DFT results

We ran HSE06 on a neutral Hg-on-In antisite (site 1 of 3) in In4HgSe3 (space group Pmn21) (32-atom cell, from the pure elements) (remark: doubtful: it includes the strain energy of another functional's geometry) and found that its energy of formation is 0.66 eV.
When a neutral vacant Cu site (12-fold site) in Au-Cu compound AuCu₂ (space group P6₃/mmc) (copper-rich, 36 atoms/cell) is calculated with r2SCAN+SOC (remark: doubtful: it includes the strain energy of another functional's geometry), the energy of formation is 0.45 eV.
We ran r2SCAN+SOC on a neutral vacant I site in silver cadmium iodide (Ag₂CdI₄) (space group I4̄2m) (35 atoms per supercell, pure elements as reference) (remark: doubtful: it includes the strain energy of another functional's geometry) and found that its energy of formation is 3.02 eV.
When a neutral Ru-on-Hf antisite (13-fold site) in Hf6RuIn2 (space group P-62m) (27-atom cell, from the pure elements) is calculated with PBEsol, the energy of formation is 0.57 eV.
When a neutral vacant P site (site 4 of 4) in In₇GaP₆Sb₂ (space group Cm) (32 atoms per supercell, pure elements as reference) is calculated with PET-MAD-S 1.6+D3(BJ) (machine-learned potential), the energy of formation is 2.42 eV.
When a neutral Cd interstitial in MgCd4S5 (space group I-4m2) (30-atom cell, from the pure elements) is calculated with PBEsol, the energy of formation is 2.80 eV.
When a neutral vacant Ca site in Ca-La-Y-Ru compound CaLaY₂Ru (space group P4/mmm) (30 atoms per supercell, pure elements as reference) is calculated with PET-OMAD-S (machine-learned potential), the energy of formation is 1.26 eV.
We ran r2SCAN+SOC on a neutral Pd interstitial in Pd6S (space group P-31c) (42-atom cell, Pd-rich) (remark: doubtful: it includes the strain energy of another functional's geometry) and found that its energy of formation is 2.83 eV.
We ran HSE06 on a neutral vacant Cu site in In-Au-Cu-Bi compound InAuCuBi (space group P3m1) (36 atoms per supercell, pure elements as reference) (remark: doubtful: it includes the strain energy of another functional's geometry) and found that its energy of formation is 0.22 eV.
We ran HSE06 on a neutral Nb-on-Te antisite (site 2 of 3) in Nb₄GaTe₆Se₂ (space group Imm2) (26 atoms per supercell, pure elements as reference) (remark: doubtful: it includes the strain energy of another functional's geometry) and found that its energy of formation is 3.03 eV.
We ran PBEsol on a neutral vacant Ir site in Ir-Rh-Ga compound Ir₂RhGa₆ (space group P3̄m1) (36 atoms per supercell, pure elements as reference) and found that its energy of formation is 1.24 eV.
We ran r2SCAN on a neutral vacant F site in radium tin fluoride (RaSnF₆) (space group R3̄) (24 atoms per supercell, pure elements as reference) and found that its energy of formation is 4.96 eV.
We ran PBEsol on a neutral Se vacancy (site 5 of 5) in Cd10SSe5Te4 (space group P1) (40-atom cell, from the pure elements) and found that its energy of formation is 2.42 eV.
When a neutral vacant Ce site in cerium cobalt phosphide (CeCo₂P₂) (space group I4/mmm) (25 atoms per supercell, pure elements as reference) is calculated with PBEsol, the energy of formation is 4.26 eV.
We ran rSCAN on a neutral Ir-on-Zr antisite in Mg3ZrIr4 (space group Im-3m) (32-atom cell, from the pure elements) (remark: doubtful: it includes the strain energy of another functional's geometry) and found that its energy of formation is 3.67 eV.
When a neutral vanadium-on-Cr antisite (next to 8 Cr) in V-Cr compound V₃Cr₅ (space group Im3̄m) (chromium-rich, 32 atoms/cell) is calculated with r2SCAN, the energy of formation is -0.55 eV.
When a neutral vacant Te site (site 1 of 3) in ordered CdSe₀.₅Te₀.₅ (space group Pm) (24 atoms per supercell, pure elements as reference) is calculated with r2SCAN, the energy of formation is 2.79 eV.
When a neutral vacant W site in strontium tungsten oxide (SrW₄O₁₂) (space group Im3̄m) (34 atoms per supercell, pure elements as reference) is calculated with OFR2 (remark: doubtful: it includes the strain energy of another functional's geometry), the energy of formation is 12.60 eV.
When a neutral S-on-Re antisite (site 1 of 2) in Mo3Re2S7Te3 (space group Cm) (30-atom cell, from the pure elements) is calculated with r2SCAN (remark: doubtful: it includes the strain energy of another functional's geometry), the energy of formation is 2.69 eV.
We ran r2SCAN+rVV10 on a neutral F interstitial in CsVF3 (space group Pm-3m) (30-atom cell, from the pure elements) and found that its energy of formation is -1.25 eV.
When a neutral O vacancy (site 3 of 4) in LiYbW2O8 (space group P2/c) (48-atom cell, from the pure elements) is calculated with PBEsol (remark: doubtful), the energy of formation is 1.74 eV.
We ran PBEsol on a neutral Zn-on-Ge antisite in ruthenium zinc tin germanide (Ru₄Zn₂SnGe) (space group P4/mmm) (32 atoms per supercell, pure elements as reference) and found that its energy of formation is 1.23 eV.
When a neutral In-on-Sr antisite in Sr-Ag-In compound SrAgIn₂ (space group Cmcm) (32 atoms per supercell, pure elements as reference) is calculated with r2SCAN+SOC (remark: doubtful: it includes the strain energy of another functional's geometry), the energy of formation is 1.73 eV.
We ran PBEsol on a neutral S vacancy (site 2 of 3) in a sheet of TiSnS3Se (36-atom cell, from the pure elements) and found that its energy of formation is 0.18 eV.